* (101) surface of α-cristobalite SiO2 with a single-silanol density of 4.9 nm⁻², etch step (*O)3Si(NH2) + HCl(g) → (*O)2SiCl(NH2) + *OH (HCl breaking the Si-O back bond), 1.63 nm² slab model: transition-state theory on HSE06-D3(BJ)//r2SCAN+rVV10 with a CCSD(T) cluster correction (remark: r2SCAN+rVV10 missed its lab check on barriers) log10 of the reaction rate per free site in s⁻¹ from the gas phase at 1 Torr and 25 °C -21.2, log10 of the reaction rate per free site in s⁻¹ from the gas phase at 1 Torr and 250 °C -11.3, log10 of the reaction rate per free site in s⁻¹ from the gas phase at 1 Torr and 600 °C -5.9, log₁₀ of the surface reaction rate constant k (s⁻¹) from the adsorbed state at 25 °C -17.6, log₁₀ of the surface reaction rate constant k (s⁻¹) from the adsorbed state at 250 °C -5.2, log₁₀ of the surface reaction rate constant k (s⁻¹) from the adsorbed state at 600 °C 1.4